Calculations on Rb2LiAuH6 (space group I4/mmm, tetragonal) with DFT (PBEsol) yield a bulk modulus of 16 GPa.
Calculations on hexalithium uranate (space group R-3m, rhombohedral) (uniaxially strained by +2% along [1-100]) with r2SCAN meta-GGA yield a mean transverse strain of -0.580 %.
Calculations on V7Cr6 (space group R-3m, rhombohedral) with DFT (PBEsol) yield a volume of 12.5 Å³/atom.
Calculations on ZrCo5 (space group F-43m, cubic) with LAK (remark: doubtful: it includes the strain energy of another functional's geometry) yield a formation energy of -0.09 eV/atom.